| Compound | Space group | System | Method | Remark | Result |
|---|---|---|---|---|---|
| monoclinic (P21/c) HfO2 with In on 6.25% of the cation sites and compensating vacancies on 1.56% of the O sites | - | clamped to the polar phase's (111) plane at +2% biaxial strain, in its own lowest orientation, one quasi-random Hf30In2O63 cell | r²SCAN+rVV10 | not checked against measurements | energy difference from the polar Pca2_1 film, E − E_film(Pca2_1) -11.6 meV per formula unit |
| Si-Si bond oxidation by H2O2 with F⁻ ions in aqueous solution, SiH(SiH3)F-SiH3 cluster model of silicon | - | extra explicit H2O: 3, etchant: 1 M and preassociated, oxidation: multistep | PBE0-D3(BJ)/SMD//B3LYP-D4 | this method missed its lab check; no saddle was found, so a constrained structure stands in for it | G(TS1) − G(separated reactants) for Si–O bond formation with H transfer at 25 °C 39.5 kJ/mol |
| a-InGaZnO (In:Ga:Zn = 1:3:2) | - | Ga atom (bonded to 4 O; 3.64 Å from the defect) at an O vacancy (charge 0; the missing O was bonded to 2 In, 1 Ga and 1 Zn; nearest metals In at 1.8 Å, Zn at 1.9 Å, In at 2.3 Å, Zn at 3.2 Å and Ga at 3.2 Å) | HSE06 on r²SCAN geometries | such values missed their lab check; a learned potential made the glass; includes a lasting rearrangement of the glass | ⁷¹Ga quadrupolar coupling constant C_Q -11.6 MHz |
| gaseous MoO(Me-amd)2 | - | name: bis(N,N'-dimethylacetamidinato)oxomolybdenum | G0W0@ωB97X-D3(BJ)//ωB97X-D3(BJ) | not checked against measurements | ionization energy of occupied level 25, counted from the highest, degenerate levels grouped 26.5 eV; ionization energy of occupied level 26, counted from the highest, degenerate levels grouped 29.1 eV |
| isolated slab with 6 metal-atom layers built from bulk ferroelectric Pca21 HfO2 in the (001) orientation | - | polar axis c, 1×2 cell, with 2 × (OH⁻ added on the positive face and H⁺ added on the negative face), doped with 1 N for O and 1 F for O per 52 Å² cell, dopants in the outermost cation layer at the polarization's positive face | PBEsol on r²SCAN+rVV10 geometries | the same calculation in r2SCAN+rVV10 missed its lab check; includes a lasting rearrangement of the host | dopant segregation energy with respect to the film centre (negative if favourable) -1.481 eV per N |
| clean (111) surface of iridium | - | surface Ir atom (bonded to 9 Ir, and to O of the adsorbate; 0.1 Å above the adsorbate-free surface's top heavy atom) beside the adsorbed product of the step AlMe2(OiPr) → AlMe(OiPr)* + Me*, adsorbate coverage of 0.98 per nm² | r²SCAN ΔSCF on r²SCAN+rVV10 geometries | its lab check passed, but had no case like this; the product may have lower forms | BE(Ir 4f7/2) relative to the Fermi edge with single-line experimental calibration 60.75 eV; iridium 4f7/2 core-electron binding energy shift (ΔCEBE) from the same level in the substrate -0.06 eV; ΔBE_initial(Ir 4f7/2) vs. substrate peak -0.10 eV; final-state (screening) contribution to the Ir 4f7/2 binding energy shift from the substrate line 0.04 eV |
| (10-10) HfB2 surface | P6/mmm, #191 | AlB2 structure type, stepped 16.3 Å slab, surface cell 4.69 Å × 4.69 Å, γ = 96°, on one slab face, the topmost B site | r2SCAN meta-GGA | r2SCAN probably overstates the clean faces' magnetism | q_Bader (lower of 2 distinct values) -1.29 e; q_Bader (higher of 2 distinct values) -0.64 e; nearest-neighbour B-B distance, smaller of 2 distinct values 1.586 angstrom; nearest-neighbor B–B bond length, maximum of 2 distinct values 1.724 angstrom |
| ordered ZnSe0.25S0.75 | P-43m, #215 | W(i), atomically ordered alloy | r²SCAN with HSE06 band edges | a lower state may be missing; spin-orbit coupling matters here, and is left out; less sure for a partly filled d or f shell; the host's gap may be too narrow | (2+/+) charge transition level above the VBM 1.70 eV; (2+/+) charge transition level below the CBM 1.33 eV; (+/0) charge transition level above the VBM 2.45 eV; (+/0) charge transition level below the CBM 0.59 eV; (0/-) charge transition level above the VBM 2.74 eV; (0/-) charge transition level below the CBM 0.29 eV |